Compound & Space group & System & Method & Remark & Result \\
\hline
a 5-atom Rh cluster on Ir(111) & - & unreacted with the surface & DFT-PBEsol & the same calculation in r2SCAN+rVV10 missed its lab check; its magnetic state differs between methods & energy of the heaped or upright form less the flat-lying form 1.10 eV \\
AlOs & Pm$\bar{3}$m & one N atom captured by the Al monovacancy, N coordination: 2 Al + 3 Os, one Os atom shifted from Os site to Al site & DFT (r2SCAN) & - & net Bader charge of nitrogen -1.67 e; N Bader volume 11.0 Å^3 \\
bare (110) face of tungsten & - & full inhibitor layer of octylphosphonic acid (bound by OctPO3H2 → PC8H18O3* + ½ H2), grafting density 5.4 molecules/nm², 1.48 nm² simulation cell & optB88-vdW//r2SCAN+rVV10 & r2SCAN+rVV10 missed its lab check on layers' densities and losses; its electronic state is in doubt & reaction energy per molecule, averaged over the layer -3.30 eV; reaction energy for returning the most weakly bound molecule to the layer -3.05 eV \\
slab model of the monoclinic HfO$_2$ ($\bar{1}$01) surface (P21/c, free-standing, 8 cation layers) & - & bare 2×1 slab & r2SCAN+rVV10 & not checked against measurements & d_1,2 (cation layers numbered from the surface, mean of both surfaces) 1.786 angstrom; d_2,3 (cation layers numbered from the surface, mean of both surfaces) 1.952 angstrom; d_3,4 (cation layers numbered from the surface, mean of both surfaces) 1.984 angstrom; d_4,5 (cation layers numbered from the surface, mean of both surfaces) 1.943 angstrom \\
coherent W film on TiN(111) whose next N plane is entirely O & - & 3-monolayer film & r2SCAN+rVV10 & an idealized termination & electronic work function (EWF) 4.72 eV; shortest distance between the first layer and substrate O atoms 2.08 angstrom; Bader atomic charge averaged over the first layer 0.36 e; absolute Hirshfeld spin moment per atom of the top layer 0.00 Bohr magnetons; top-layer ε$_d$ relative to E$_F$ 0.07 eV \\
near-interface V_O, a-Al$_2$O$_3$ on bixbyite In$_2$O$_3$(001) & - & at a depth of 0.1 Å in amorphous Al$_2$O$_3$ from interface 1 & hybrid DFT (HSE06) & one site in one model; shallow levels aren't counted; a nearby site is lower; a lower state of another sort isn't counted; a lower structure may be missing & most stable charge state from the valence-band maximum to the conduction-band minimum of bixbyite In$_2$O$_3$ 2 e \\
monoclinic ZrO$_2$, space group P21/c, doped with barium (9.38% of cation sites) and containing 4.69% compensating oxygen vacancies & - & stress-free, Zr$_{29}$Ba$_3$O$_{61}$ SQS supercell, one configuration & DFT (LDA) & not checked against measurements & smallest of the three pseudocubic lattice parameters 5.109 angstrom; second-longest pseudocubic lattice parameter 5.248 angstrom; largest of the three pseudocubic cell lengths 5.281 angstrom \\
CH$_3$C(CH$_3$)NC(CH$_3$)NC(CH$_2$)CH$_2$* → CH$_3$C(CH$_2$)NC(CH$_3$)NC(CH$_2$)CH$_2$* + H* on Cu(111) & - & - & harmonic transition-state theory on RPBE//rev-vdW-DF2 & - & base-10 logarithm of the forward reaction rate constant in s⁻¹ at 200 °C 2.7; base-10 logarithm of the forward reaction rate constant in s⁻¹ at 300 °C 4.3; base-10 logarithm of the forward reaction rate constant in s⁻¹ at 400 °C 5.5; log10 k$_b$ (s⁻¹ per site, unit coverages) at 300 °C 9.4 \\
Au$_2$Ni$_4$Si$_7$ & C2/m & r2SCAN-relaxed structure, b < c < a & LAK & - & average carrier speed at the Fermi level 8.42 ×10⁵ m/s \\
bare Si(100) p(2×2) surface with tilted dimers & - & C atom (bonded to O and Mo; C-O 1.14 Å, C-Mo 2.07 Å; one of 3 alike) of intact adsorbed Mo(CO)6, 0.85 nm⁻² coverage & r2SCAN ΔSCF on r2SCAN+rVV10 geometries & its lab check passed, but had no case like this; at best metastable, as a reacted form is lower; less sure, as electrons probably drifted into a level that the hole pulls down & C 1s core ionization energy (relative to the vacuum level of the surface with no adsorbate, calibrated using one experimental peak) 292.15 eV \\
cubic diamond (C) & - & Mg interstitial & hybrid DFT (HSE06) & the carriers may be the host's own; a lower state may be missing; a further charge may be stable; this method missed its lab check & highest stable charge q 2 e; lowest thermodynamically stable charge state 0.00 e \\
amorphous indium gallium zinc oxide with an atomic ratio of In:Ga:Zn = 10:1:1 & - & O atom (bonded to 2 In and 1 Ga; 3.09 Å from the defect) at interstitial H (charge +1; as a hydroxyl; nearest metals In at 2.5 Å, In at 2.6 Å, In at 2.7 Å, In at 2.9 Å and In at 3.1 Å) & HSE06 on r2SCAN geometries & such values missed their lab check; a learned potential made the glass; includes a lasting rearrangement of the glass & C_Q(¹⁷O) 3.26 MHz \\